DFT results

formula & system & method & remark & result \\
\hline
atomic H on the TiN(100) surface & 7 H adatoms per cell (9.8 nm⁻²), the most weakly bound one in its preferred site while the rest remain adsorbed & rev-vdW-DF2 & metastable, as a structure with two adatoms bonded lies lower & z(H) − z(top atoms of clean surface) 1.75 Å; shortest H–Ti distance 1.77 Å; nearest-neighbor H–H distance between this atom and the rest of the layer 2.30 Å; H Bader charge -0.44 e \\
H absorbed interstitially beneath the Al-terminated (110) surface of γ-phase TiAl & indices of the four-atom cell, 1.5 H atoms/nm², most stable site 2.15 to 5 Å deep & rev-vdW-DF2 & - & z(H) − z(top atoms of clean surface) -5.54 Å; shortest H–Ti distance 1.98 Å; shortest H–Al distance 2.08 Å; H Bader charge -0.91 e \\
atomic H on the stepped Ru(10-15) surface & the most weakly bound atom of an adsorbed layer of 9.9 H atoms/nm² (10 per cell), with the others left on the surface, most stable site & rev-vdW-DF2 & - & z(H) − z(top atoms of clean surface) 0.43 Å; shortest H–Ru distance 1.87 Å; nearest-neighbor H–H distance between this atom and the rest of the layer 2.77 Å; H Bader charge -0.22 e \\